Simulation summary

At the r²SCAN level, a (111)-oriented surface of tetragonal chromium germanide (Cr$_{3}$Ge) in P4/mmm, No. 123 shows a surface energy σ of 1.35 J/m^2. At the r²SCAN level, the (0001) surface of Ge2TcO6 in P-31m (remark: may be polar) shows a surface energy σ of 2.67 J/m^2. At the r²SCAN level, a (111)-oriented surface of monoclinic Rb$_{6}$As$_{2}$TeSe$_{3}$S$_{4}$ in P2$_{1}$/m, No. 11 shows a surface energy σ of 0.19 J/m^2. At the r²SCAN level, the (0001) surface of Fe6NiIr3 in R3m shows a surface energy σ of 2.31 J/m^2. According to r2SCAN+rVV10, the (13-41) surface of Th3BiSb3 in R3c (remark: may be polar) has a surface energy σ of 1.15 J/m^2. At the r²SCAN level, a (10-10)-oriented surface of hexagonal intermetallic ScZn$_{2}$ in P6$_{3}$/mmc, No. 194 shows a surface energy σ of 1.37 J/m^2. At the r2SCAN+U level, a (01-15)-oriented surface of rhombohedral manganese technetium oxide (MnTcO$_{3}$) in R3c, No. 161 (remark: may be polar) shows a surface energy σ of 1.51 J/m^2. According to r²SCAN, a (001)-oriented surface of tetragonal barium niobium oxide (Ba$_{2}$Nb$_{5}$O$_{9}$) in P4/mmm, No. 123 has a surface energy σ of 1.11 J/m^2. According to r²SCAN, a (010)-oriented surface of orthorhombic sodium copper hafnium sulfide (NaCuHfS$_{3}$) in Cmcm, No. 63 has a surface energy σ of 0.31 J/m^2. According to r²SCAN, the (20-21) surface of MoRe3C2 in P-6m2 has a surface energy σ of 3.60 J/m^2. According to r²SCAN, a (0001)-oriented surface of trigonal zirconium silver boride (Zr$_{2}$AgB$_{3}$) in P-3m1, No. 164 has a surface energy σ of 0.85 J/m^2. At the r²SCAN level, a (-111)-oriented surface of triclinic yttrium zirconium oxide (Y$_{2}$Zr$_{2}$O$_{7}$) in P-1, No. 2 shows a surface energy σ of 1.05 J/m^2. According to r²SCAN, a (210)-oriented surface of cubic scandium nickel antimonide (ScNiSb) in F-43m, No. 216 (no spin) (remark: perhaps lowered by a distortion) has a surface energy σ of 0.44 J/m^2. According to r2SCAN+rVV10, a (0001)-oriented surface of rhombohedral sodium scandium telluride (NaScTe$_{2}$) in R-3m, No. 166 has a surface energy σ of 0.53 J/m^2. At the r²SCAN level, a (01-15)-oriented surface of rhombohedral Sc$_{2}$SeS in R3m, No. 160 shows a surface energy σ of 0.82 J/m^2. According to r²SCAN, a (211)-oriented surface of cubic intermetallic Fe$_{4}$Rh$_{3}$Pd in Im-3m, No. 229 has a surface energy σ of 2.14 J/m^2. At the r²SCAN level, a (111)-oriented surface of cubic thallium nickel oxide (Tl$_{2}$Ni$_{2}$O$_{7}$) in Fd-3m, No. 227 (no spin) (remark: may be polar) shows a surface energy σ of 1.20 J/m^2. At the r²SCAN level, a (101)-oriented surface of tetragonal chromium silicide (CrSi$_{2}$) in I4/mmm, No. 139 (no spin) shows a surface energy σ of 2.47 J/m^2. At the r²SCAN level, a (01-13)-oriented surface of trigonal intermetallic Nb$_{4}$V$_{3}$Mn$_{11}$ in P-3m1, No. 164 shows a surface energy σ of 2.34 J/m^2. According to r²SCAN, a (11-23)-oriented surface of rhombohedral iron silicide (Fe$_{8}$Si) in R-3, No. 148 has a surface energy σ of 2.57 J/m^2. At the r2SCAN+rVV10 level, a (11-21)-oriented surface of hexagonal Mg$_{3}$Sb$_{2}$S in P-6m2, No. 187 shows a surface energy σ of 0.47 J/m^2. At the r2SCAN+rVV10 level, a (112)-oriented surface of tetragonal Ba$_{2}$Mn$_{2}$BeAs$_{2}$Te$_{2}$ in P-4m2, No. 115 shows a surface energy σ of 0.75 J/m^2. According to r2SCAN+rVV10, the (121) surface of Sr2Ag2BiAs in Pmmn has a surface energy σ of 0.78 J/m^2. According to r2SCAN+rVV10, the (121) surface of HgGa2SnAs4 in I-4 has a surface energy σ of 0.70 J/m^2. At the r²SCAN level, the (11-20) surface of Fe8Al in R-3 shows a surface energy σ of 2.56 J/m^2. According to r²SCAN, the (310) surface of CuFeCr4S8 in F-43m has a surface energy σ of 1.01 J/m^2. At the PBEsol level, the (100) surface of LiSi2B in P42/nmc (remark: may be polar) shows a surface energy σ of 1.65 J/m^2. At the r²SCAN level, a (102)-oriented surface of tetragonal intermetallic Mo$_{3}$Mn in P4/mmm, No. 123 shows a surface energy σ of 2.79 J/m^2. At the r²SCAN level, a (111)-oriented surface of orthorhombic V$_{2}$(CN$_{2}$)N$_{2}$ in Cmc2$_{1}$, No. 36 shows a surface energy σ of 0.72 J/m^2. According to r²SCAN, a (100)-oriented surface of monoclinic Fe$_{4}$AlGeO$_{8}$ in P2$_{1}$, No. 4 has a surface energy σ of 0.92 J/m^2. At the r²SCAN level, a (0001)-oriented surface of rhombohedral K$_{4}$CdSbP in R3m, No. 160 shows a surface energy σ of 0.16 J/m^2. According to r2SCAN+rVV10, a (111)-oriented surface of orthorhombic potassium tin selenide (K$_{2}$Sn$_{2}$Se$_{3}$) in Pmmn, No. 59 (remark: perhaps lowered by a distortion) has a surface energy σ of 0.23 J/m^2.